Computed values

According to HISS, the (11-20) surface of nickel trifluoride (NiF3) (R-3, no. 148) (4.8 Å thin film) has an electron affinity of 7.96 eV.
At the DFT-PBEsol level, a neutral V_Ru center in RuIr5 (Cmmm, no. 65) (36-atom supercell, Ru-rich conditions) (remark: doubtful) shows a formation energy of 2.46 eV.